DFT results

r2SCAN+rVV10 predicts that NbCrSe₄ (space group P6̄m2) has a Cr 3d orbital occupancy per atom of 4.9, a normalized first moment of the occupied Cr 3d projected density of states about EF of -2.19 eV, a Nb 4d orbital occupancy per atom of 4.1, a Se 4p orbital occupancy per atom of 4.3 and a normalized first moment of the occupied Se 4p projected density of states about EF of -2.84 eV.
r2SCAN+rVV10 predicts that HgPo (mercury polonide) (space group Fm3̄m) has a Hg 5d orbital occupancy per atom of 9.9, a normalized first moment of the occupied Hg 5d projected density of states about EF of -7.14 eV, a Po 6p orbital occupancy per atom of 4.6 and a normalized first moment of the occupied Po 6p projected density of states about EF of -2.49 eV.
r2SCAN predicts that MgTi4AlN2 (space group P-6m2) has a Ti 3d orbital occupancy per atom of 2.8, a normalized first moment of the occupied Ti 3d projected density of states about EF of -2.29 eV, an Al 3p orbital occupancy per atom of 2.4, a normalized first moment of the occupied Al 3p projected density of states about EF of -2.92 eV, a N 2p orbital occupancy per atom of 4.1 and a normalized first moment of the occupied N 2p projected density of states about EF of -5.55 eV.
r2SCAN+rVV10 gives Au₂Ba₂Sb (space group C2/m) a Ba 5p orbital occupancy per atom of 6.0, a normalized first moment of the occupied Ba 5p projected density of states about EF of -13.89 eV, an Au 5d orbital occupancy per atom of 9.8, a normalized first moment of the occupied Au 5d projected density of states about EF of -4.32 eV, a Sb 5s orbital occupancy per atom of 1.8 and a normalized first moment of the occupied Sb 5s projected density of states about EF of -9.07 eV.
r2SCAN gives AlInCu₂S₄ (space group I4̄) a Cu 3d orbital occupancy per atom of 9.8, a centroid of the occupied Cu 3d PDOS (E_VBM = 0) of -1.55 eV, an In 5s orbital occupancy per atom of 1.0, a centroid of the occupied In 5s PDOS (E_VBM = 0) of -7.22 eV, an In 5p orbital occupancy per atom of 1.5 and an Al 3p orbital occupancy per atom of 1.6.
r2SCAN gives Mg₂Ba₃ (space group P3̄m1) a Ba 5p orbital occupancy per atom of 6.0 and a normalized first moment of the occupied Ba 5p projected density of states about EF of -14.59 eV.
r2SCAN gives ZnMgSc₃ (space group Cmcm) a Sc 3d orbital occupancy per atom of 2.0, a normalized first moment of the occupied Sc 3d projected density of states about EF of -1.04 eV, a Zn 3d orbital occupancy per atom of 9.9 and a normalized first moment of the occupied Zn 3d projected density of states about EF of -6.90 eV.
r2SCAN gives Ga₄Pd₂Ca₃ (space group C2/m) a Pd 4d orbital occupancy per atom of 9.4, a normalized first moment of the occupied Pd 4d projected density of states about EF of -3.33 eV, a Ga 4s orbital occupancy per atom of 1.4, a normalized first moment of the occupied Ga 4s projected density of states about EF of -6.25 eV, a Ga 4p orbital occupancy per atom of 2.6 and a normalized first moment of the occupied Ga 4p projected density of states about EF of -2.17 eV.
r2SCAN+rVV10 predicts that BeZnTe₂ (space group Pmn2₁) has a Zn 3d orbital occupancy per atom of 10, a centroid of the occupied Zn 3d PDOS (E_VBM = 0) of -7.03 eV, a Te 5s orbital occupancy per atom of 1.6, a centroid of the occupied Te 5s PDOS (E_VBM = 0) of -11.33 eV, a Te 5p orbital occupancy per atom of 4.6 and a centroid of the occupied Te 5p PDOS (E_VBM = 0) of -2.75 eV.
r2SCAN predicts that Ni₃Fe (space group C2/m) has a Fe 3d orbital occupancy per atom of 6.6, a normalized first moment of the occupied Fe 3d projected density of states about EF of -3.32 eV, a Ni 3d orbital occupancy per atom of 8.8 and a normalized first moment of the occupied Ni 3d projected density of states about EF of -2.36 eV.
r2SCAN gives Sn₃Ca₂O₈ (space group C2/m) a Sn 5s orbital occupancy per atom of 0.7, a centroid of the occupied Sn 5s PDOS (E_VBM = 0) of -5.72 eV, a Sn 5p orbital occupancy per atom of 0.9, a centroid of the occupied Sn 5p PDOS (E_VBM = 0) of -3.17 eV, an O 2p orbital occupancy per atom of 5.1 and a centroid of the occupied O 2p PDOS (E_VBM = 0) of -1.67 eV.
r2SCAN gives NiCo₂Ti₆ (space group Fmmm) a Ti 3d orbital occupancy per atom of 3.0, a normalized first moment of the occupied Ti 3d projected density of states about EF of -1.52 eV, a Co 3d orbital occupancy per atom of 7.8, a normalized first moment of the occupied Co 3d projected density of states about EF of -2.41 eV, a Ni 3d orbital occupancy per atom of 8.8 and a normalized first moment of the occupied Ni 3d projected density of states about EF of -2.65 eV.
r2SCAN gives Al₅CuIrBa (space group Imm2) an Al 3p orbital occupancy per atom of 2.3 and a normalized first moment of the occupied Al 3p projected density of states about EF of -3.30 eV.
r2SCAN+rVV10 predicts that TlCeTeS (space group R3m) has a Te 5s orbital occupancy per atom of 1.7, a centroid of the occupied Te 5s PDOS (E_VBM = 0) of -10.83 eV, a Te 5p orbital occupancy per atom of 4.4, a centroid of the occupied Te 5p PDOS (E_VBM = 0) of -2.26 eV, a S 3p orbital occupancy per atom of 4.6 and a centroid of the occupied S 3p PDOS (E_VBM = 0) of -3.07 eV.
r2SCAN gives ZnPdZr₄ (space group I422) a Zr 4d orbital occupancy per atom of 3.1, a normalized first moment of the occupied Zr 4d projected density of states about EF of -1.31 eV, a Pd 4d orbital occupancy per atom of 9.2, a normalized first moment of the occupied Pd 4d projected density of states about EF of -4.06 eV, a Zn 3d orbital occupancy per atom of 9.9 and a normalized first moment of the occupied Zn 3d projected density of states about EF of -7.28 eV.
r2SCAN gives PaYNa₂S₄ (space group P2/m) an Y 4d orbital occupancy per atom of 1.8, a Pa 6d orbital occupancy per atom of 2.5, a Pa 5f orbital occupancy per atom of 1.9, a normalized first moment of the occupied Pa 5f projected density of states about EF of -1.09 eV, a S 3p orbital occupancy per atom of 4.8 and a normalized first moment of the occupied S 3p projected density of states about EF of -4.19 eV.